Simulation summary

Within r²SCAN, rhombohedral ordered Ga0.5Al1.5O3 (space group R3, rhombohedral) (remark: doubtful: it includes the strain energy of another functional's geometry) is found to have a formation energy of -2.96 eV per atom.
Within revTPSS, trigonal InGaAlAs3 (space group P3m1, trigonal) (remark: doubtful: it includes the strain energy of another functional's geometry) is found to have a formation energy of -0.29 eV per atom.
Within PET-OMat-S (machine-learned potential), a sheet of monoclinic ordered SnS0.75Se0.25 (space group Pm, monoclinic) (layer count 1) (remark: doubtful: it includes the strain energy of another functional's geometry) is found to have a formation energy of -0.43 eV per atom.
Within GGA-PBE, Lu2TaNbO8 (space group P2) (remark: doubtful: it includes the strain energy of another functional's geometry) is found to have a formation energy of -3.20 eV per atom.
Within LDA, tetragonal ordered Ga0.6Al0.4As0.6Sb0.4 (space group I-4m2, tetragonal) (remark: doubtful: it includes the strain energy of another functional's geometry) is found to have a formation energy of -0.24 eV per atom.
Within RPBE, orthorhombic ordered Hf0.5Zr0.5O2 (space group Pmmn, orthorhombic) (remark: doubtful: it includes the strain energy of another functional's geometry) is found to have a formation energy of -3.21 eV per atom.
Within GGA-PBEsol, orthorhombic W2MoS3O6 (space group Cmmm, orthorhombic) is found to have a formation energy of -1.20 eV per atom.
trigonal In3AsSb2 (space group P3m1, trigonal) was studied in GGA-PBEsol, where its formation energy equals -0.10 eV per atom.
BaCa2NSb (space group P4/mmm) was studied in SCAN, where its formation energy equals -1.07 eV per atom.
rhombohedral Pb4SnSe3Te2 (space group R3m, rhombohedral) was studied in MACE-MPA-0 (machine-learned potential), where its formation energy equals -0.48 eV per atom.
Within PBE+D3(BJ), WMoS2Te2 (space group Pm) is found to have a formation energy of -0.46 eV per atom.
Within LDA, a sheet of HfTe2 (space group P63mc) (1 layer) (remark: doubtful: it includes the strain energy of another functional's geometry) is found to have a formation energy of -0.73 eV per atom.